Computed values

Compound	Space group	System	Method	Remark	Result
VSi2	P6222	C40 structure, in shear on (0001) along [-12-10], other stresses relaxed	DFT (r2SCAN)	-	length of the most stretched Si–Si bond at 0% shear strain 2.464 angstrom; length of the most stretched Si–Si bond at 1.4% shear strain 2.471 angstrom; length of the most stretched Si–Si bond at 3.5% shear strain 2.484 angstrom; length of the most stretched Si–Si bond at 7% shear strain 2.508 angstrom; length of the most stretched Si–Si bond at 10.5% shear strain 2.538 angstrom; length of the most stretched Si–Si bond at 14% shear strain 2.573 angstrom
Si	#227	ordered alloy with Te on 1 of 16 Si sites, neutral Si15Te supercell, space group R3m, (111)[11-2] shear, all other stress components relaxed	DFT (r2SCAN)	the structure may change to another form before the highest stress; the cell distorts with no load, and only one orientation of that was followed; a metastable form, as the cell has a lower one with no load	length of the most stretched Si–Si bond at 10.5% shear strain 2.395 angstrom; length of the most stretched Si–Si bond at 14% shear strain 2.405 angstrom; length of the most stretched Si–Si bond at 17.5% shear strain 2.415 angstrom; length of the most stretched Si–Si bond at 21% shear strain 2.425 angstrom; length of the most stretched Si–Si bond at 24.5% shear strain 2.434 angstrom; length of the most stretched Si–Si bond at 28% shear strain 2.440 angstrom
titanium silicide TiSi2	#63	C49 phase (a < c < b setting), uniaxial tensile stress along [100], all other stress components relaxed	DFT (r2SCAN)	past the first instability in r2SCAN	bond length d of the most stretched Si–Si pair at a tensile strain of 15% 2.654 angstrom; bond length d of the most stretched Si–Si pair at a tensile strain of 17.5% 2.681 angstrom; bond length d of the most stretched Si–Si pair at a tensile strain of 20% 2.708 angstrom; bond length d of the most stretched Si–Si pair at a tensile strain of 22.5% 2.736 angstrom